TaTiN2 (P321) | r²SCAN | phonon-limited resistivity at 300 K 46.4 μΩ cm
BaSr2NiO4 (C2/c), at 7.5 GPa | PBEsol+SOC | net moment 0.25 μB/atom
ordered PbS0.5Te0.5 (R-3m) | PET-OMAD-S (machine-learned potential) | lowest optical phonon at the zone centre (negative if imaginary) 33.36 cm⁻¹
Ba2CN2O (R-3m) | r²SCAN | mean electron mass 0.88 m_e
MgSc2SiO6 (R-3) | r²SCAN | mean electron mass 1.87 m_e
GaAlPAs (R3m), -1% [0001] uniaxial strain | HSE06 (remark: without LO-TO splitting) | top optical phonon 438 cm-1
ScNi2Si2 (I4/mmm) | PBEsol | volume 13.5 Å³/atom
antifluorite magnesium silicide, -2% biaxial strain parallel to (111) | N12 | lowest optical phonon at the zone centre (negative if imaginary) 287.5 cm⁻¹